Computed values

compound & space group & theory & remark & net magnetization [μB per atom] \\
\hline
CdCo2LiMn4S8 & P-42m & r²SCAN & - & 0.8 \\
NiTi6N7 & C2/m & r²SCAN & - & 0.0 \\
ZrRu2O7 & P2/c & r²SCAN+rVV10 & - & 0.0 \\
GdO4Zn3 & P-3m1 & r²SCAN & the magnetic order is undecided & 0.0 \\
BaPd3Si5 & Amm2 & r²SCAN & - & 0.0 \\
Co12P7Zr2 & P-6 & r²SCAN & - & 0.4 \\
Cr3Ge3HfTi2 & Amm2 & r²SCAN & - & 0.6 \\
TcAg2Zn & P-3m1 & r²SCAN & the magnetic order is undecided & 0.0 \\
Cu2HfO3 & P4/nmm & r²SCAN & - & 0.0 \\
H2Mo4N & Pbam & r²SCAN & - & 0.0 \\
Fe8HN & P4/mmm & r²SCAN & - & 2.1 \\
MoO5V2 & P2/c & r²SCAN+U & - & 0.5 \\
Hg2I2Se2Zn & C2 & r²SCAN & - & 0.0 \\
CuFeO4Zn2 & P-3m1 & r²SCAN & - & 0.0 \\
Al2In3Pt2 & Immm & r²SCAN & - & 0.0 \\
rock-salt manganese(II) oxide & Fm-3m & HSE & - & 0.0 \\